DFT results

| Crystal | Symmetry | System | Functional | Result |
|---|---|---|---|---|
| Cu9Se8 | Fm-3m, no. 225 | - | PBEsol | ρ 6.419 g/cm3; mean distance to the closest neighbouring atom 2.367 Å; lattice constant a 10.76 Å; average first-shell bond length around the Cu site 2.525 Å |
| RbKAg2Cl6 | P-1, no. 2 | at 8 GPa | r²SCAN | ρ 4.180 g/cm3; mean distance to the closest neighbouring atom 2.511 Å; minimum distance from K to its nearest neighbors 2.848 Å; relative volume variation -23.19 % |
| Hg3Zn3Se4Te2 | P3m1, no. 156 | - | r²SCAN | ρ 6.765 g/cm3; mean distance to the closest neighbouring atom 2.547 Å; lattice constant a 4.294 Å; lattice parameter c 21.05 Å; average distance from the Hg site to its 4 nearest neighbors 2.692 Å |
| W2CrTe4Se2 | P3m1, no. 156 | - | r2SCAN+rVV10 | ρ 8.096 g/cm3; mean distance to the closest neighbouring atom 2.656 Å; lattice constant a 3.512 Å; lattice parameter c 20.89 Å; average distance from the Te site to its 3 nearest neighbors 2.721 Å |
| Cs2PtTeO6 | P-3m1, no. 164 | - | r²SCAN | ρ 5.841 g/cm3; mean distance to the closest neighbouring atom 2.224 Å; lattice constant a 6.429 Å; lattice parameter c 5.436 Å; average distance from the Pt site to its 6 nearest neighbors 2.048 Å |
| Tl2Bi2Se5 | P-3m1 | - | r2SCAN+rVV10 | ρ 8.040 g/cm3; mean distance to the closest neighbouring atom 2.933 Å; lattice constant a 4.213 Å; lattice parameter c 16.42 Å; average distance from the Tl site to its 6 nearest neighbors 2.992 Å |
| BeHg2SSe2 | Cmc21, no. 36 | - | PBEsol | ρ 7.262 g/cm3; mean distance to the closest neighbouring atom 2.299 Å; lattice constant a 12.14 Å; cell length b 6.963 Å; lattice parameter c 6.492 Å; average distance from the Be site to its 4 nearest neighbors 2.180 Å |
| PrPd2In | Fm-3m | - | PBEsol | ρ 9.932 g/cm3; mean distance to the closest neighbouring atom 2.941 Å; lattice constant a 6.792 Å; average distance from the Pd site to its 8 nearest neighbors 2.941 Å |